Computed values

| Compound | Symmetry | System | Theory | Result |
|---|---|---|---|---|
| C4H5NO4S | No. 2 | - | HSE06+D3(BJ) | calculated band-gap energy 4.75 eV |
| As5P | - | sheet, +3% biaxial strain in its plane | MACE-MPA-0 (machine-learned potential) | frequency of the lowest Γ-point optical mode (negative values denote imaginary frequencies) 20.52 cm⁻¹ |
| C14H12N2O4 | No. 2 | under an applied pressure of 6 GPa | sX-LDA | calculated band-gap energy 2.90 eV |
| K2CuAuCl6 | I4/mmm | - | AM05 | lowest photon energy hν with α ≥ 10 μm⁻¹ 0.446 eV; optical constant n at 589 nm 1.065; absorption index k at 589 nm 1.057; optical constant n at 193 nm 1.965; absorption index k at 193 nm 0.352 |
| Co4RuMnSc2C2 | No. 139 | - | PET-OMat-S (machine-learned potential) | E_form -0.29 eV/atom |
| Zn3Mg2S2Te3 | No. 160 | -3% strain along the [1-100] axis, no transverse cell relaxation | PET-MAD-S 1.6 (machine-learned potential) | strain-induced change in total energy 6.161 meV atom⁻¹; uniaxial stress σ (positive in tension) -2.557 GPa |
| Co6FeSb | No. 123 | - | DFT-LDA | net magnetic moment μ 1.04 Bohr magnetons per atom |
| CuC4N6 | No. 136 | - | r2SCAN meta-GGA | net magnetic moment μ 0.09 Bohr magnetons per atom |